Relaxed structures from a DFT study of the aqueous cleavage of the Si-O bond of Si(OH)3-OSi(OH)3 (a cluster model of SiO2) by H3PO4; 4 further explicit waters

They can include metastable forms and fragments. Learned potentials proposed many of the starting structures.

The reactants' complex (17 H, 15 O, 1 P and 2 Si atoms, singlet), relaxed in B3LYP-D4 in a continuum of water:
35
pbc="F F F"
O 2.226 0.783 0.197
Si 1.251 1.671 -0.762
O 2.161 2.662 -1.682
O 0.189 2.467 0.208
O 0.441 0.751 -1.825
Si -0.801 -0.261 -2.132
O -0.477 -1.771 -1.632
O -2.173 0.327 -1.45
O -0.947 -0.232 -3.756
O 1.079 -0.653 2.165
P 0.699 -2.092 1.848
O 0.409 -2.89 3.2
O 1.947 -2.849 1.249
O -0.528 -2.27 0.994
O -2.457 -0.443 1.129
O 3.031 -1.696 -0.821
O -2.121 3.062 -0.912
O -0.728 1.102 2.264
H 1.829 0.276 0.958
H 2.761 3.291 -1.253
H -0.654 2.809 -0.221
H -0.469 -1.977 -0.657
H -2.388 0.042 -0.524
H -1.649 -0.754 -4.171
H 0.014 0.371 2.327
H 1.094 -2.793 3.884
H 2.364 -2.422 0.426
H -3.295 -0.714 1.534
H -1.846 -1.233 1.15
H 2.852 -0.756 -0.595
H 2.491 -1.871 -1.608
H -2.089 3.61 -1.712
H -2.287 2.145 -1.228
H -0.406 1.713 1.525
H -1.525 0.594 1.88

The products' complex (17 H, 15 O, 1 P and 2 Si atoms, singlet), relaxed in B3LYP-D4 in a continuum of water:
35
pbc="F F F"
O -1.64 -2.543 0.656
Si -2.333 -1.938 -0.716
O -3.74 -2.748 -0.894
O -2.616 -0.361 -0.419
O -1.407 -2.178 -2.029
Si 1.044 -0.349 1.964
O 1.952 -0.042 3.283
O -0.393 -0.96 2.42
O 1.728 -1.324 0.872
O 0.888 3.279 0.007
P -0.014 2.083 0.404
O -1.113 2.724 1.307
O -0.576 1.307 -0.744
O 0.875 1.17 1.327
O -2.644 0.825 2.152
O 0.544 -0.351 -2.522
O 3.103 2.565 -1.008
O 2.912 -0.16 -1.223
H -1.325 -3.46 0.663
H -4.267 -2.601 -1.693
H -1.872 0.285 -0.571
H 2.186 -0.772 3.876
H -0.852 -1.581 1.795
H 2.252 -0.93 0.121
H 2.146 -0.288 -1.841
H -1.782 2.031 1.669
H -0.664 -1.551 -2.237
H -1.953 0.234 2.517
H -2.873 0.386 1.303
H 0.17 0.357 -1.937
H 0.485 -0.007 -3.426
H 3.083 1.579 -1.111
H 3.239 2.917 -1.902
H 1.791 3.017 -0.436
H 3.666 -0.614 -1.628

An intermediate (17 H, 15 O, 1 P and 2 Si atoms, singlet), relaxed in B3LYP-D4 in a continuum of water:
35
pbc="F F F"
O 2.292 1.193 -0.324
Si 0.953 2.001 -0.787
O 0.414 3.006 0.381
O 1.298 2.854 -2.145
O -0.227 0.994 -1.258
Si -0.858 -0.511 -1.073
O -0.951 -0.574 -3.033
O 0.108 -1.835 -1.176
O -2.521 -0.58 -1.061
O -2.779 0.995 1.208
P -1.476 0.323 1.813
O -1.969 -0.688 2.898
O -0.577 1.379 2.371
O -0.822 -0.506 0.69
O 1.35 -2.402 1.255
O 1.962 0.152 2.167
O -0.745 -2.931 2.912
O 0.449 1.24 -4.298
H 2.29 0.811 0.59
H 0.038 2.555 1.177
H 2.065 3.445 -2.171
H -0.746 -1.434 -3.435
H 0.517 -2.111 -0.322
H -2.958 -0.52 -1.923
H 0.774 1.902 -3.649
H -1.472 -1.592 2.933
H -3.089 0.512 0.404
H 2.134 -2.972 1.271
H 1.646 -1.523 1.595
H 1.138 0.617 2.441
H 2.61 0.312 2.87
H -0.406 -3.167 3.789
H 0.056 -2.813 2.338
H -0.098 1.74 -4.923
H -0.405 0.127 -3.524

An intermediate (17 H, 15 O, 1 P and 2 Si atoms, singlet), relaxed in B3LYP-D4 in a continuum of water:
35
pbc="F F F"
O 3.326 0.905 1.61
Si 2.064 0.133 0.908
O 1.938 -1.361 1.54
O 2.296 0.048 -0.725
O 0.776 1.056 1.169
Si -0.849 1.267 1.425
O -0.681 1.948 3.007
O -1.72 -0.086 1.932
O -1.596 2.668 0.876
O -1.044 -0.662 -2.483
P -0.933 0.709 -1.774
O -1.929 1.637 -2.508
O 0.478 1.337 -2.049
O -1.202 0.566 -0.294
O -0.53 -2.423 1.227
O -3.408 3.021 -1.028
O -0.054 -2.687 -1.437
O 2.687 -2.375 -1.799
H 4.222 0.574 1.449
H 1.074 -1.839 1.447
H 2.503 -0.835 -1.135
H 0.006 1.537 3.549
H -1.862 -0.08 2.89
H -1.607 3.359 1.556
H -0.602 -1.513 -2.023
H -2.584 2.209 -1.925
H 1.241 0.848 -1.594
H -0.819 -3.165 1.78
H -1.077 -1.64 1.494
H -2.833 2.922 -0.22
H -4.242 2.57 -0.818
H 0.925 -2.647 -1.535
H -0.236 -2.64 -0.466
H 3.294 -2.962 -1.32
H 2.976 -2.403 -2.725
